Simulation summary

Within rev-vdW-DF2, MoOI3/t-MoSi2(112) (Si-terminated) (remark: some starts fell apart, so it may be short-lived) is found to have a zero-point energy change on adsorption of 0.01 eV, a net Bader charge on the adsorbate of -2.07 e, a work function change on adsorption (one adsorbate per 1.24 nm²) of 0.16 eV and a highest harmonic wavenumber of the adsorbate of 530 cm-1. Interstitial phosphorus diffusion in monoclinic HfO2 (path: the lowest for long-range travel within one plane, charge -1) was studied in r2SCAN (remark: not checked against measurements), where its migration barrier equals 1.59 eV, its migration volume (positive if pressure raises the barrier) equals 14.6 Å³, its slope of the migration barrier with tensile biaxial strain in the (001) plane equals -123 meV/% and its slope of the migration barrier with tensile strain under uniaxial stress along [100] equals -152 meV/%. Interstitial Ni in ferroelectric LiTaO3 (R3c) (with the pure elements as reservoirs) was studied in r2SCAN with HSE06 band edges (remark: a lower state may be missing; not checked against measurements), where its formation energy with Fermi level in mid gap equals 0.18 eV and its most stable charge with Fermi level in mid gap equals 2 e. a single Cu adatom on one layer of pseudomorphic Ni on Co(0001) was studied in RPBE (remark: the added element's arrangement is assumed), where its distance to the nearest Ni atom (at its lowest site) equals 2.43 Å, its height above the clean surface's outermost atom (at its lowest site) equals 1.93 Å, its Bader charge (at its lowest site) equals 0.04 e, its magnitude of its Hirshfeld spin moment (at its lowest site) equals 0.02 μB and its energy in the hcp hollow less that in the fcc hollow equals 0.007 eV. One impact of a neutral 4 eV Xe atom on uncovered Pt(111) substrate (incident at 45° from the normal, on a line that passes 1.84 Å from Pt at the top and 1.91 Å from Pt at the top, slab at 0 K, at the moment of the greatest force on the projectile) was studied in r2SCAN+rVV10 on r2SCAN geometries (remark: not checked against measurements; one trajectory, not a mean), where its potential energy (relative to the slab at rest and the projectile far away) equals 1.10 eV. CGe3Y5 (P63/mcm) (r2SCAN structure) was studied in r2SCAN, where its product ρλ of resistivity and mean free path (constant mean free path, along a) equals 71.9 ×10⁻¹⁶ Ω m², its product ρλ of resistivity and mean free path (constant mean free path, along c) equals 14.8 ×10⁻¹⁶ Ω m² and its product ρλ of resistivity and mean free path (constant mean free path, from the conductivity's mean over directions) equals 31.4 ×10⁻¹⁶ Ω m². Within LAK on r2SCAN geometries, an In atom (bonded to 6 O; 3.92 Å from the defect) at an O vacancy holding one H (charge +1; as H on metal; the missing O was bonded to 3 In and 1 Ga; nearest metals In at 2.0 Å, Ga at 2.0 Å, In at 2.7 Å, In at 3.3 Å and Ga at 3.6 Å) in amorphous In-Ga-Zn oxide (In:Ga:Zn = 2:1:1) (remark: such values missed their lab check, which had only other elements; a learned potential made the glass) is found to have a quadrupole coupling C_Q of ¹¹⁵In of 202 MHz. Within HSE06 on r2SCAN geometries, a Ga atom (neighbours O at 1.86, 1.97 and 1.99 Å; nearest metal Zn at 3.16 Å; 1.67 Å from the defect) with the most spin in its sphere at an O vacancy (charge +1; the missing O was bonded to 3 Ga; nearest metals Ga at 1.7 Å, Ga at 2.7 Å, Ga at 3.2 Å, Zn at 3.3 Å and Zn at 3.4 Å) in amorphous In-Ga-Zn-O (In:Ga:Zn = 1:2:1) (remark: not checked against measurements; a learned potential made the glass; this method's Ga and In couplings were 30 to 70% too small in two measured radicals; the isotropic part lacks core polarization; this form is never the stable one in HSE06) is found to have an isotropic ⁶⁹Ga hyperfine coupling of 4026 MHz, a principal ⁶⁹Ga hyperfine value (smallest in size) of 3954 MHz, a principal ⁶⁹Ga hyperfine value (middle in size) of 3955 MHz and a principal ⁶⁹Ga hyperfine value (largest in size) of 4170 MHz. Within ωB97M-V//r2SCAN+rVV10, the reaction O-H* + Ru(tmm)(CO)3 → O-Ru(CO)3(tmm·H)* (Ru(tmm)(CO)3 = tricarbonyl(trimethylenemethane)ruthenium) at a full inhibitor layer of butanethiol (bound by BuSH + OH* → C4H9S* + H2O; 3.0 per nm²), less one molecule per cell, on hydroxylated m-ZrO2(-111) with 4.5 × 10¹⁴ bridging OH/cm² (1.33 nm² cell) (remark: not checked against measurements; an unconfirmed saddle) is found to have a transition-state energy (relative to the separated reactants) of 0.58 eV, an activation barrier (from the adsorbed state) of 1.63 eV and a shift of the transition-state energy by the inhibitor (inhibited less uninhibited surface, each at its best site) of 0.13 eV. The etch step (*Ge)(*GeH)(*Si)Si(OH) + HF(g) + H2O(g) → (*Ge)(*GeH)(*Si)SiF + H2O(g) + H2O(g) (HF replacing OH, with H2O as the proton's relay) on Si0.5Ge0.5(100) with Si–OH and Ge–H on every dimer, alternating between the two sides of the row (at the Si that starts bonded to O at 1.66, Si at 2.36, Ge at 2.40 and Ge at 2.47 Å, whose 1.66 Å bond breaks, 1.22 nm² cell) was studied in r2SCAN+rVV10 (remark: one random arrangement of the alloy), where its zero-point correction to the co-adsorption energy of both molecules before reaction equals 0.21 eV and its zero-point correction to the reaction energy (from the separated reactants to the separated products) equals 0.03 eV. Within r2SCAN, an O atom (bonded to 3 In and 1 Ga; 2.69 Å from the defect) at an O vacancy holding two H (charge +2; as one H on metal and a hydroxyl; the missing O was bonded to 1 In and 2 Ga; nearest metals Ga at 1.6 Å, In at 2.1 Å, Ga at 2.7 Å, Ga at 3.0 Å and In at 3.2 Å) in a-InGaO (In:Ga = 1:1) (remark: such values missed their lab check; a learned potential made the glass; the sign means little, as η is near 1) is found to have a quadrupole coupling C_Q of ¹⁷O of 2.43 MHz and a field-gradient asymmetry η of 0.90. Within r2SCAN, AlRu (Pm-3m) (remark: not checked against measurements) is found to have a bulk ballistic conductance per area at 300 K (along [110]) of 1.36 ×10¹⁵ S/m². Within transition-state theory with Eckart tunneling on PW6B95-D3(BJ)//ωB97X-D3(BJ), the gas-phase reaction Si(CH3)3(N(CH3)2) + Si(OH)2(OSiH3)2 → Si(CH3)3(OSi(OH)(OSiH3)2) + HN(CH3)2 (second reactant: a molecular model of a geminal silanol; surface modeled: silica) (remark: not checked against measurements) is found to have a log10 of the rate constant in cm³ molecule⁻¹ s⁻¹ (100 °C, high-pressure limit) of -21.3, a log10 of the rate constant in cm³ molecule⁻¹ s⁻¹ (200 °C, high-pressure limit) of -20.6, a log10 of the rate constant in cm³ molecule⁻¹ s⁻¹ (300 °C, high-pressure limit) of -20.1 and a log10 of the rate constant in cm³ molecule⁻¹ s⁻¹ (400 °C, high-pressure limit) of -19.8. GaAs (F-43m) with Ge on 6.25% of the As sites (1.4×10²¹ cm⁻³) (periodic array of neutral dopants, at the undoped r2SCAN lattice, no spin-orbit coupling) was studied in HSE06 on r2SCAN geometries (remark: this method missed its lab check), where its rise of the absorption edge (undoped host with as many holes in rigid bands) equals 0.652 eV, its optical effective mass (undoped host with as many holes in rigid bands) equals 0.428 m_e and its unscreened plasma energy (undoped host with as many holes in rigid bands) equals 2.10 eV. Within CCSD(T)-corrected RPA+rSE//r2SCAN+rVV10, clean p(2×2) Si(100) with tilted (buckled) surface dimers and adsorbed CO (coverage 0.85 per nm², intact) (remark: this method missed its lab check) is found to have an adsorption energy (negative if bound) of -0.66 eV. Within r2SCAN+rVV10, the reaction [C4H9S]* + Ru(dmbd)(CO)3 → [C4H9S]Ru(dmbd)(CO)2* + CO (Ru(dmbd)(CO)3 = tricarbonyl(2,3-dimethylbutadiene)ruthenium) at a full inhibitor layer of butanethiol (bound by BuSH → C4H9S* + ½ H2; 6.1 per nm²) on bare Cu(111) (1.48 nm² cell) (remark: not checked against measurements; from a constrained structure, not a true saddle) is found to have a transition-state energy (relative to the separated reactants) of 7.12 eV and an activation barrier (from the adsorbed state) of 7.52 eV. Within HSE06, a Ge_Hf center in ordered Hf0.5Zr0.5O2 (Pc) (polar orthorhombic phase, Hf and Zr in alternate (001) planes, charge +1, spin 1/2, about C1 symmetry, nucleus: O with 2 Hf at 2.05 to 2.13 Å and 1 Zr at 2.17 Å, 4.99 Å from the atom with the most spin) is found to have a principal ¹⁷O hyperfine value (smallest in size) of -0.01 MHz, a principal ¹⁷O hyperfine value (middle in size) of 0.09 MHz, a principal ¹⁷O hyperfine value (largest in size) of -8.71 MHz and a core-polarization part of the isotropic ¹⁷O hyperfine coupling of 2.41 MHz. Within rev-vdW-DF2, the elementary step BC* → C* + B* over the aluminum-terminated (110) facet of Al3Ta (remark: this method missed its lab check) is found to have an activation barrier from the adsorbed reactant of 2.13 eV. the gas-phase dissociation AlCl3(PMe3)⁺ → AlCl3⁺ + PMe3 was studied in ωB97M-V//ωB97X-D3(BJ) (remark: not checked against measurements), where its dissociation energy at 0 K equals 3.81 eV. A Ga atom (neighbours O at 1.85, 1.87, 1.96 and 2.06 Å; H at 1.67 Å; nearest metal Zn at 2.82 Å; 1.67 Å from the defect) at interstitial H (charge -1; as H on metal; nearest metals Ga at 1.7 Å, Ga at 1.8 Å, Ga at 2.5 Å, In at 2.8 Å and Ga at 3.2 Å) in a-InGaZnO4 (cooling rate 270 K/ps) was studied in r2SCAN ΔSCF (remark: not checked against measurements; a learned potential made the glass; usually not the lowest form at this charge; includes a lasting rearrangement of the glass; without the cell's charged background, about 0.2 eV higher per unit of positive charge), where its core-level Ga 2p binding-energy shift (relative to its element's mean in the defect-free film) equals -0.60 eV. Within HSE06 (relaxed in HSE06), one F atom replacing one O atom in a-In2O3 (at an O site originally bonded to In at 2.09 Å, In at 2.14 Å, In at 2.21 Å, In at 2.27 Å) (remark: a learned potential made the glass; not checked against measurements; one site in one model) is found to have a reaction energy of filling the O vacancy (negative if favourable) (from ½F2, charge 0 when empty and +1 when filled, Fermi level at the conduction band minimum) of -4.73 eV and a reaction energy of filling the O vacancy (negative if favourable) (from ½F2, charge +2 when empty and +1 when filled, Fermi level at the conduction band minimum) of -4.20 eV. The reaction O-SiMe3* + N2O → O-SiMe2(OMe)* + N2 (oxidant's insertion; following O-H* + SiMe3(NMe2) → O-SiMe3* + HNMe2; the grafted Si is bonded to one O of the surface) on hydroxylated (101) surface of α-cristobalite SiO2, 4.9 OH nm⁻², all single silanols (1.63 nm² cell) was studied in transition-state theory on r2SCAN+rVV10 (remark: not checked against measurements), where its log10 of the rate constant of crossing the barrier in s⁻¹ (from the adsorbed state, 300 °C) equals -11.1 and its log10 of the rate constant of crossing the barrier in s⁻¹ (from the adsorbed state, 400 °C) equals -7.6. A Ta_i center in β-N4Si3 (charge +2, spin 3/2, about S6 symmetry, nucleus: Si with 4 N at 1.73 to 1.74 Å, 5.76 Å from the atom with the most spin, mean of 6 alike) was studied in HSE06 (remark: the isotropic part lacks core polarization), where its principal ²⁹Si hyperfine value (smallest in size) equals -0.20 MHz, its principal ²⁹Si hyperfine value (middle in size) equals -0.24 MHz and its principal ²⁹Si hyperfine value (largest in size) equals -0.53 MHz. Within PBEsol (partly with r2SCAN force constants) + T-matrix and Boltzmann transport, Sn on Al's site in wurtzite AlN (P63mc) (charge +1, no free-carrier scattering, 1e20 defects/cm³) (remark: the same calculation in r2SCAN missed its lab check on dopants that give free carriers; the defect's scattering is probably a little low) is found to have a mean phonon-defect scattering rate from the force-constant change alone (2 THz) of 0.072 ns⁻¹, a mean phonon-defect scattering rate from the force-constant change alone (3 THz) of 0.49 ns⁻¹, a mean phonon-defect scattering rate from the force-constant change alone (4 THz) of 1.8 ns⁻¹, a mean phonon-defect scattering rate from the force-constant change alone (6 THz) of 24 ns⁻¹, a mean phonon-defect scattering rate from the force-constant change alone (8 THz) of 39 ns⁻¹ and a mean phonon-defect scattering rate from the force-constant change alone (12 THz) of 14 ns⁻¹. Within r2SCAN+rVV10, the reaction O-H* + HfCp2Me2 → O-Hf(C5H5)2Me* + CH4 (HfCp2Me2 = bis(cyclopentadienyl)dimethylhafnium) on TiN(111), with a full layer of O in the places of the next N, and H on one O in three (0.93 nm² cell) (remark: not checked against measurements) is found to have a reaction energy (from the separated reactants to the separated products) of -1.84 eV. The reaction Hf-O + HF → Hf-F + H-O of one molecule with one Hf-O bond in amorphous Hf2Si2O5N2 (at one 2.04 Å bond picked for a low transition state, with the attacked Hf bonded to 2 N and 3 O, and the leaving O to 3 Hf at angles of 100° and 143° to the bond) was studied in rev-vdW-DF2 on r2SCAN+rVV10 geometries (remark: barely checked against measurements; a learned potential made the glass; probably about 0.2 eV too low, to judge by coupled cluster on molecules; the search is unsure in glasses with a metal; the attacked bond doesn't fully break), where its transition-state energy (relative to the free gas and the empty glass) equals -0.64 eV and its activation barrier (from the molecule's lowest state beside the bond) equals 0.15 eV. Bis(ethylcyclopentadienyl)ruthenium adsorbed on a full inhibitor layer of bis(dimethylamino)dimethylsilane (bound by SiMe2(NMe2)2 → SiC6H17N2* + ½ H2; 1.9 per nm²) on bare (0001) face of ruthenium (1.57 nm² cell) was studied in rev-vdW-DF2//r2SCAN+rVV10 (remark: not checked against measurements), where its molecular adsorption energy (negative if bound) equals -0.65 eV. Within r2SCAN+rVV10//rev-vdW-DF2, HCO(a) → CO(a) + H(a) on the Si-terminated (10-12) face of NbSi2 (remark: not checked against measurements) is found to have a reaction energy (each species adsorbed separately) of -0.23 eV. Within r2SCAN, wurtzite-structure GaN with an overall cation-site Sc fraction of 33.3% and the dopants filling adjacent cation layers along c in turn (stress-free, Ga32Sc16N48 cell) is found to have a lattice constant a of 3.286 Å and a lattice constant c of 5.292 Å. Within rev-vdW-DF2, H* on Rh(111) with 23.8 pre-adsorbed B* per nm² (1.01 nm² cell) (remark: the surface itself rearranges; the layer rearranges into a lower form than its reference; the layer has a lower arrangement that the search missed) is found to have a net Bader charge on the adsorbate of -0.51 e, a work function change on adsorption of 0.03 eV and a highest harmonic wavenumber of the adsorbate of 2400 cm-1. decomposition of adsorbed Mo(PF2)2(PF3)2 to adsorbed Mo(PF2)2(PF3) and adsorbed PF3 on the Mo(110) surface was studied in harmonic transition-state theory on optB88-vdW//rev-vdW-DF2 (remark: the same calculation in rev-vdW-DF2 missed its lab check on barriers; a ligand is bound by another atom than usual; only an estimate, as no saddle converged), where its log10 of the backward rate constant in s⁻¹ (300 °C, per site at unit coverages) equals 3.6. Within scalar-relativistic PBE0, an isolated system of one neutral argon atom and one neutral tungsten atom (lowest electronic state found, head-on collision, by centre-of-mass energy) (remark: not checked against measurements; lacks spin-orbit coupling, which matters here) is found to have a distance of closest approach (at 1 eV) of 2.338 Å, a distance of closest approach (at 3 eV) of 1.984 Å, a distance of closest approach (at 10 eV) of 1.658 Å, a distance of closest approach (at 30 eV) of 1.383 Å and a distance of closest approach (at 100 eV) of 1.083 Å.